Task: estimate the DFT (LDA) result for a nanosheet of InSbSeTe₂ [#160] (1 layer).
Answer: theoretical bandgap energy 0.25 eV